formula & symmetry & theory & remark & result \\
\hline
MgS2 & R-3m & PBEsol & doubtful: it relaxed to a cell whose proportions differ from the given one's by over 8% & maximum phonon frequency at Γ (simulation cell) 508.8 cm^-1 \\
Mn3BeSe4 & Cm & r2SCAN & - & maximum phonon frequency at Γ (simulation cell) 502.9 cm^-1; largest atomic spin magnetic moment 4.345 μB \\
CdMgCa2Sr2As2Sb2 & Cm & HSE06 & - & maximum phonon frequency at Γ (simulation cell) 265.7 cm^-1; ΔE_mix vs. Cmc21 SrCaMgAsSb and Cmc21 SrCaCdAsSb 0.200 meV/atom \\
β-GaN & - & r2SCAN & - & maximum phonon frequency at Γ (simulation cell) 551.2 cm^-1 \\
Al2GaInP3As & Cm & PBEsol & - & maximum phonon frequency at Γ (simulation cell) 416.9 cm^-1; ΔE_mix vs. Fmm2 In2Al2P3As and Fmm2 Ga2Al2P3As -1.378 meV/atom \\
CaSrBa2Te4 & Cmmm & HSE06 & - & maximum phonon frequency at Γ (simulation cell) 154.8 cm^-1; ΔE_mix vs. Cmmm Ba3CaTe4 and Cmmm Sr3CaTe4 26.4 meV/atom \\
La4O4BrClI2 & I4mm & HSE06 & - & maximum phonon frequency at Γ (simulation cell) 539.3 cm^-1; ΔE_mix vs. P4mm La2O2ClI and P4mm La2O2BrI 1.181 meV/atom \\
Li2RuSc3 & P4/mmm & PET-OMat-S (machine-learned potential) & - & maximum phonon frequency at Γ (simulation cell) 330.4 cm^-1 \\
Lu2S3 & P21/m & PBEsol & - & maximum phonon frequency at Γ (simulation cell) 323.1 cm^-1 \\
W2ZrO8 & P-3m1 & PET-OMat-S+D3(BJ) (machine-learned potential) & - & maximum phonon frequency at Γ (simulation cell) 1006 cm^-1 \\